Simulation summary

With PET-OMat-S (machine-learned potential), we obtain for Ni₃OsB₄ (Pm) a bulk modulus K of 274 GPa.
With PBE, we obtain for the (100) surface of TiSiO4 (Pmn21) (8.4 Å film) an IP of 6.31 eV.
Calculations on WTiO₄(100) (P4̄2₁m) (film thickness 9.6 Å) with PBEsol yield a DOS at E_F of 0.374 states/eV per atom.
With r2SCAN+rVV10, we obtain for a Ca atom occupying a Ba lattice site in Ir₂BaP₂ (I4/mmm) (substitution level 1/5) (remark: doubtful: it includes the strain energy of another functional's geometry) a substitution energy of 0.94 eV.